DFT results

## NiAlAsSe (space group R3m), using the ZnAlAsSe cell parameters
HSE06 hybrid DFT results
largest on-site spin moment: 1.250 μ_B